With PBE0-D3(BJ), we obtain for the gas-phase reaction Mg(SiH3)2 → Mg(SiH3) + SiH3 a Mg-Si bond distance to the departing ligand in the reactant complex of 2.580 Å, a sum of Wiberg-Mayer bond orders to the leaving ligand of 0.56, a relaxed bond force constant k$_{relaxed}$ for the bond that dissociates of 95 N/m, a Bader charge of the leaving ligand in the reactant of -0.70 e and a D$_{e}$ to unrelaxed fragments of 247 kJ/mol.